First-principles data

| compound | case | theory | remark | result |
|---|---|---|---|---|
| SiH2Cl(ads) → SiH2(ads) + Cl(ads) on CoSi2(110) with mixed Co/Si termination | - | harmonic transition-state theory on r2SCAN+rVV10//rev-vdW-DF2 | the same calculation in rev-vdW-DF2 missed its lab check on barriers | decadic logarithm of the forward rate coefficient in s⁻¹ at 200 °C 6.7; decadic logarithm of the forward rate coefficient in s⁻¹ at 300 °C 7.8; decadic logarithm of the forward rate coefficient in s⁻¹ at 400 °C 8.6; common logarithm of the rate constant of the back reaction in s⁻¹ per site, at 300 °C and unit coverages 7.1 |
| Al(C2H5)Cl2* -> Al(C2H5)Cl* + Cl* on γ-TiAl(110) with Al termination | - | harmonic transition-state theory on RPBE//rev-vdW-DF2 | - | decadic logarithm of the forward rate coefficient in s⁻¹ at 200 °C 10.0; decadic logarithm of the forward rate coefficient in s⁻¹ at 300 °C 10.5; decadic logarithm of the forward rate coefficient in s⁻¹ at 400 °C 10.8; common logarithm of the rate constant of the back reaction in s⁻¹ per site, at 300 °C and unit coverages 11.6; common logarithm of the reaction probability per molecule striking the surface from the gas at 300 °C 0.0 |
| bond-breaking step RuO3* → RuO2* + O* on nitrogen-precovered ruthenium (0001), 5.9 N nm⁻² | surface cell area 1.02 nm² | harmonic transition-state theory on optB88-vdW//rev-vdW-DF2 | the same calculation in rev-vdW-DF2 missed its lab check on clean surfaces' barriers | decadic logarithm of the forward rate coefficient in s⁻¹ at 200 °C 10.9; decadic logarithm of the forward rate coefficient in s⁻¹ at 300 °C 11.3; decadic logarithm of the forward rate coefficient in s⁻¹ at 400 °C 11.5; common logarithm of the rate constant of the back reaction in s⁻¹ per site, at 300 °C and unit coverages 7.8 |
| CH2CHCH(CH2)O(ads) → CH2CH(O)CHCH(ads) + H(ads) on the Ir(111) surface | - | harmonic transition-state theory on rev-vdW-DF2 | this method missed its lab check on barriers | decadic logarithm of the forward rate coefficient in s⁻¹ at 200 °C 8.4; decadic logarithm of the forward rate coefficient in s⁻¹ at 300 °C 9.2; decadic logarithm of the forward rate coefficient in s⁻¹ at 400 °C 9.8; common logarithm of the rate constant of the back reaction in s⁻¹ per site, at 300 °C and unit coverages 8.4 |
| Ta(CH3)2Cl2* → Ta(CH3)2Cl* + Cl* on the N-terminated ε-TaN(10-11) surface | - | harmonic transition-state theory on r2SCAN+rVV10//rev-vdW-DF2 | the same calculation in rev-vdW-DF2 missed its lab check on barriers | decadic logarithm of the forward rate coefficient in s⁻¹ at 200 °C 12.6; decadic logarithm of the forward rate coefficient in s⁻¹ at 300 °C 12.8; decadic logarithm of the forward rate coefficient in s⁻¹ at 400 °C 13.0; common logarithm of the rate constant of the back reaction in s⁻¹ per site, at 300 °C and unit coverages 5.2 |
| formation of 2 N* from surface-bound N2 on the (111) facet of Rh with NH already adsorbed at an areal density of 4.0 nm⁻² | surface cell area 1.01 nm² | harmonic transition-state theory on rev-vdW-DF2 | this method missed its lab check on clean surfaces' barriers | decadic logarithm of the forward rate coefficient in s⁻¹ at 200 °C -12.8; decadic logarithm of the forward rate coefficient in s⁻¹ at 300 °C -8.5; decadic logarithm of the forward rate coefficient in s⁻¹ at 400 °C -5.4; common logarithm of the rate constant of the back reaction in s⁻¹ per site, at 300 °C and unit coverages -8.8; log10 of the reactive sticking coefficient at 300 °C, neglecting site blocking by the layer -19.3 |
| dissociation of HCHO* into CH2* and O* on Si-terminated hexagonal MoSi2(10-11) | - | harmonic transition-state theory on optB88-vdW//rev-vdW-DF2 | the same calculation in rev-vdW-DF2 missed its lab check on barriers | decadic logarithm of the forward rate coefficient in s⁻¹ at 200 °C 4.2; decadic logarithm of the forward rate coefficient in s⁻¹ at 300 °C 5.7; decadic logarithm of the forward rate coefficient in s⁻¹ at 400 °C 6.8; common logarithm of the rate constant of the back reaction in s⁻¹ per site, at 300 °C and unit coverages -3.9; common logarithm of the reaction probability per molecule striking the surface from the gas at 300 °C 0.0 |
| SiH3I(ads) → SiH2I(ads) + H(ads) on CoSi(100) with mixed Co/Si termination | - | harmonic transition-state theory on RPBE//rev-vdW-DF2 | it probably has a faster way to split | decadic logarithm of the forward rate coefficient in s⁻¹ at 200 °C 10.4; decadic logarithm of the forward rate coefficient in s⁻¹ at 300 °C 11.0; decadic logarithm of the forward rate coefficient in s⁻¹ at 400 °C 11.3; common logarithm of the rate constant of the back reaction in s⁻¹ per site, at 300 °C and unit coverages 9.4; common logarithm of the reaction probability per molecule striking the surface from the gas at 300 °C 0.0 |